Calculated properties

orthorhombic CoCu₅ (space group Cmmm) / HSE06 (remark: without LO-TO splitting) / top optical phonon 240 cm⁻¹